* GeBiSbTe4, freestanding sheet, biaxially strained in plane by -0.5%: revPBE calculated smallest valence-to-conduction band gap at the same k-point 0.637 eV
* Mo3Ti3C2N4 in P3m1: MS2 DOS near EF (about ±0.4 eV) 0.397 states/eV per atom
* Ag5FI4 in I4/mmm: GFN1-xTB (tight binding) (remark: doubtful) harmonic average of the effective mass of holes over crystal directions 0.706 m_e
* hexagonal YAlO3 in P63/mmc, -1.6% uniaxial strain along [1-100]: r2SCAN strain averaged over the two transverse directions 0.517 %
* In5PAs3Sb in R3m: SevenNet-l3i5 (machine-learned potential) VRH shear modulus G 20.38 GPa, Hill Young's modulus EH 53.09 GPa, elastic constant C11 73.51 GPa, elastic constant C12 31.24 GPa, elastic constant C13 28.27 GPa, elastic constant C33 81.68 GPa
* VSn2SiGe4 in Pm, lattice parameters set to Sn2PbSiGe4 values: r2SCAN+rVV10 DOS near EF (about ±0.2 eV) 0.422 states/eV per atom, spin polarisation near the Fermi level 41.68 %, largest single-site spin moment (m_max) 1.469 μ_B
* NbTaO5 in Cmcm: PBEsol E_form -2.66 eV/atom
* NbBiSr2Se6 in P4/mmm: PBE E_form -0.80 eV/atom